DFT results

compound	space group	system	method	remark	result
oxygen-vacancy–nitrogen complex near the interface of an amorphous SiO2 film on amorphous InGaZnO4	-	0.8 Å into the a-InGaZnO4 from interface 1	HISS	one site in one model; a lower structure may be missing; the passivant doesn't stay bonded at the defect; includes a wider rearrangement of the stack; an unsure charge correction; its depth differs with its charge; not checked against measurements	energy gain on capture of a free N atom (positive if bound), Fermi level at the a-InGaZnO4 valence band maximum 7.63 eV; binding energy with respect to atomic N (positive = exothermic binding) at EF = EV + Eg/2 of amorphous InGaZnO4 4.08 eV
polar orthorhombic (Pca21) Hf0.5Zr0.5O2 with uncompensated vacancies on 1.56% of the O sites	-	(001) film at -2% biaxial strain, one quasi-random Hf16Zr16O63 cell, single domain, axis 1 the long one and 3 along the polarization as counted from fluorite	DFT (LDA)	not checked against measurements	elastic stiffness constant C11 467 GPa; elastic stiffness constant C22 404 GPa; elastic stiffness constant C33 406 GPa; elastic stiffness constant C23 152 GPa; elastic stiffness constant C13 155 GPa; elastic stiffness constant C12 215 GPa
NH2/H-terminated Si(100)-(2×1) (one of each per dimer, all NH2 on the same side of the dimer row)	-	band of the antisymmetric Mo-O stretch of O bonded to Mo (one mode per cell) at the reacting site after the step N-H* + MoO2Cl2 → N-MoO2Cl* + HCl, cell area 1.2 nm²	r²SCAN+rVV10	the product may have lower forms	harm. freq. 960 cm^-1; harmonic band position after H → D exchange 973 cm^-1
Ta	Im-3m	free-standing 0.48 nm thick (111) film, 5 atomic layers, 300 K, current along [1-21]	DFT (r2SCAN)	not checked against measurements; magnetic here, unlike the bulk, perhaps spuriously; functionals differ widely on its moments	ballistic electrical conductance per unit transverse length 3.78 G₀/nm; ballistic Landauer conductance per cross-sectional area G/A 0.612 ×10¹⁵ S/m²; ballistic conductance per area normalized to the bulk value 0.357; ratio of electrical conductivity to that of the bulk for a common constant relaxation time 0.208; relative contribution of the higher-conductance spin channel to the ballistic conductance 50 %
single Co atom on free-standing ML 1H-WSe2 with an in-plane Se divacancy, both vacancies in the top face at adjacent sites	-	-	HSE06+rVV10 on r²SCAN+rVV10 geometries	the same calculation in r2SCAN+rVV10 missed its lab check	adsorption energy at the most stable site, relative to the isolated atom (positive = bound) 3.21 eV; saddle-point energy for passing through, measured from the free-atom limit -0.82 eV; energy of the lowest-energy site referenced to the adatom on the pristine sheet -2.42 eV; relative energy of the pass-through transition state (zero: adatom on pristine sheet) -0.03 eV
N vacancy near the interface of Si3N4 deposited on the polar faces of GaN	-	3.3 Å into the GaN from interface 2, the N face, (000-1), of GaN against Si3N4, total charge +2, reaction: H in the N vacancy → the vacancy + H on a nearby anion	r²SCAN + harmonic transition-state theory	one path at one site in one model; a higher saddle may be missing; more than one step, with one saddle converged; only H's modes are counted; no tunnelling; not checked against measurements	hydrogen-to-deuterium isotope effect on the forward reaction rate at 125 °C 0.4; hydrogen-to-deuterium isotope effect on the forward reaction rate at 400 °C 0.7; KIE (kH/kD) of the reverse reaction at 125 °C 1.4; KIE (kH/kD) of the reverse reaction at 400 °C 1.4
hydroxylated ZrO2(-111) in the monoclinic phase, with 4.5 bridging OH/nm²	-	acetic acid adsorbed, 1.33 nm² supercell	optB88-vdW//r²SCAN+rVV10	not checked against measurements; includes a rearrangement of the surface	molecular adsorption energy (negative if bound) -1.48 eV
Mo-terminated A15 Mo3Si(100) with a flat, clean surface	-	primitive surface mesh	r²SCAN + Boltzmann transport	this method missed its lab check on pure metals	drift-momentum loss fraction 1 − p on electron scattering (specular = 0) 0.104; resistivity size-effect coefficient per surface, Δρ × t, thick-film limit, average over current directions 2.08 μΩ cm nm; surface-scattering resistivity × thickness per surface of a thick film, for transport along the more conductive of two perpendicular surface axes 1.85 μΩ cm nm; single-surface Δρ × thickness of a thick film, current along the less conductive of two orthogonal surface axes 2.30 μΩ cm nm; non-specularity 1 − p of electron scattering, unrelaxed geometry (0 if specular) 0.117; (ρ − ρ_bulk)·d per surface of a thick film in the fully diffuse limit 19.95 μΩ cm nm
α-cristobalite SiO2(101) with a single-silanol density of 4.9 nm⁻²	-	band of the antisymmetric deformation of CH3 bonded to N (the higher in wavenumber of 2 such; 3 modes per cell) at the reacting site after the step O-Hf(C5H5)(NMe2)2* → O-HfH(C5H5)(NMe2)* + MeN=CH2 (earlier: HfCp(NMe2)3 binds at O-H and loses NMe2 as HNMe2), cell area 1.6 nm²	r²SCAN+rVV10	such values missed their lab check in r2SCAN+rVV10; the product may have lower forms	ν̃_harm of the band's lowest-wavenumber component 1476 cm^-1; highest harmonic frequency in the band 1508 cm^-1
gaseous MnEt(CO)5	-	-	PBE0-D3(BJ)	-	closest Mn-C separation between the central atom and its ligands 1.808 angstrom; longest Mn-C bond length, centre to ligand 2.191 angstrom; intrinsic atomic orbital charge on the central Mn 0.47 e; QTAIM charge on the central Mn 0.98 e
freestanding 1T-SnS2 monolayer with one Pd adatom	-	-	r²SCAN+rVV10 with spin–orbit coupling	such values missed their lab check	(1+/2+) CTL above the VBM -0.09 eV; (1+/2+) CTL below the CBM 2.04 eV; vacuum-referenced (+2/+1) charge transition level -7.20 eV; (0/1+) CTL above the VBM 0.60 eV; (0/1+) CTL below the CBM 1.35 eV; vacuum-referenced (+1/0) charge transition level -6.51 eV
gas-phase dissociative electron attachment e⁻ + 1,3-C4H6 → CH2CHCCH2⁻ + H	-	parent molecule: 1,3-butadiene	r²SCAN-D4//ωB97X-D3(BJ)	not checked against measurements	thermochemical onset at 0 K 3.43 eV
amorphous In-Ga-Zn oxide (In:Ga:Zn = 1:2:1)	-	O atom (bonded to 1 In, 1 Ga and 1 Zn; 3.99 Å from the defect) at an O vacancy holding two H (charge +2; as one H on metal and a hydroxyl; the missing O was bonded to 1 Ga and 3 Zn; nearest metals Zn at 1.8 Å, Zn at 1.9 Å, Zn at 2.1 Å, Ga at 2.4 Å and In at 3.4 Å)	LAK on r²SCAN geometries	such values missed their lab check; a learned potential made the glass	electric quadrupole coupling constant C_Q of the O-17 nucleus 3.71 MHz
B4C	Cm	interstitial Co	hybrid DFT (HSE06)	a lower state may be missing; less sure for a partly filled d or f shell; the host's gap may be too narrow; this method missed its lab check	(1+/2+) CTL above the VBM 0.60 eV; (1+/2+) CTL below the CBM 3.20 eV; (0/1+) CTL above the VBM 1.70 eV; (0/1+) CTL below the CBM 2.09 eV; (1-/0) CTL above the VBM 2.70 eV; (1-/0) CTL below the CBM 1.10 eV
a free-standing (011) film of 12 cation layers cut from polar orthorhombic (Pca21) Hf0.5Zr0.5O2	-	polar axis c, Hf and Zr in alternate planes, with 1 × (F⁻ added on the positive face and O replaced by F on the negative face) per 37 Å² cell	r²SCAN+rVV10	not checked against measurements; the k-mesh can miss a band edge	depth of the bulk conduction band minimum below the vacuum level of the positive polar face 4.12 eV; E_vac − E_CBM(bulk) at the negative polar face 1.93 eV
gas-phase reaction Hf(nPr)Cl3 → HfCl3 + nPr	-	-	ωB97M-V//PBE0-D3(BJ)	not checked against measurements	ΔH_diss(298 K) of the bond 306.4 kJ/mol; Gibbs free energy of reaction at 298 K and 1 bar 253 kJ/mol; Gibbs free energy of reaction at 500 K and 1 bar 215 kJ/mol; Gibbs free energy of reaction at 700 K and 1 bar 177 kJ/mol
restructured a-Si3N4 with NH2 and NH groups after adsorption of 3.4 HCl molecules per nm²	-	reaction HCl(g) → HCl(surface, split or whole), 1.16 nm² surface cell	RPBE//r²SCAN+rVV10	not checked against measurements; a rebuilt layer, which a real surface needn't reach; its edge-sharing tetrahedra may be unusually reactive; one patch of a glass that a learned potential made	mean energy of reaction for building up this coverage from zero -1.17 eV; ΔEr averaged over the coverage interval starting at 1.7 nm⁻² and ending at this coverage -1.07 eV
amorphous In-Ga-Zn oxide (In:Ga:Zn = 2:1:1)	-	In atom (neighbours O at 2.05, 2.07, 2.07 and 2.10 Å; nearest metal Ga at 2.98 Å; 2.12 Å from the defect) at an O vacancy (charge +2; the missing O was bonded to 4 In; nearest metals In at 2.1 Å, In at 2.2 Å, In at 2.6 Å, In at 2.9 Å and In at 3.5 Å)	LAK ΔSCF on r²SCAN geometries	not checked against measurements; a learned potential made the glass; without the cell's charged background, about 0.2 eV higher per unit of positive charge	In 3d core-level binding energy shift relative to the In average in the defect-free film 0.26 eV
pristine NiAl(110)	-	intact adsorbed SiCl2, adsorbed at an areal density of 1.08/nm²	r²SCAN on r²SCAN+rVV10 geometries	-	Φ_(surface+adsorbate) 5.04 eV
hydroxylated MgO(111), with 13.1 bridging OH per nm², after adsorbing 8.7 HF per nm²	-	0.92 nm² cell	r²SCAN+rVV10	a rebuilt layer, which a real surface needn't reach	⟨q_Bader⟩, added F, CN_Mg = 3 -0.91 e; mean F-Mg bond length for added F bonded to 3 Mg 1.987 angstrom
Si0.5Ge0.5(100)-(2×1), with one Cl on each dimer atom	-	recoil ejection of GeCl from the surface, kick 25° from the outward normal at a random open azimuth to the group GeCl as a whole, which has 2 Ge-Ge and 1 Ge-Si bonds to the surface and whose Ge lies 2.05 Å below the highest atom, 1.22 nm² cell at 0 K, one trajectory after a recoil of 7.157 eV	r²SCAN molecular dynamics	-	restoring force on the GeCl group at t = 184.56 fs 0.33 eV/Å; restoring force on the GeCl group at t = 228.28 fs 0.23 eV/Å; restoring force on the GeCl group at t = 272 fs 0.10 eV/Å; restoring force on the GeCl group at t = 315.72 fs 0.10 eV/Å
HfCp(NMe2)3 adsorbed on AlN(0001), with NH2 on three in four of the top Al atoms and NH3 on the rest	-	adsorbed without dissociation, 1.00/nm²	RPBE-D3//r²SCAN+rVV10	not checked against measurements; the slab has an unscreened polarization field	adsorption energy (negative if bound) -0.78 eV
cubic InP	F-43m	H interstitial, 1E20 defects/cc, defect charge +1, free-carrier scattering off	r²SCAN + T-matrix and Boltzmann transport	this method missed its lab check on dopants that give free carriers; the defect's scattering is probably a little low; rough, as an atom is too loosely held to be harmonic	phonon thermal conductivity kph at 300 K for a Casimir length of 20 nm 3.80 W m⁻¹ K⁻¹; phonon thermal conductivity kph at 300 K for a Casimir length of 100 nm 7.88 W m⁻¹ K⁻¹; phonon thermal conductivity kph at 300 K for a Casimir length of 1000 nm 13.5 W m⁻¹ K⁻¹
loss of one H atom from adsorbed CH3C(CH)OH to the surface, forming CH3C(CH)O* and H*, on Si-terminated CoSi2(111)	-	-	r²SCAN+rVV10//rev-vdW-DF2	not checked against measurements	ΔrE for separately adsorbed species -0.91 eV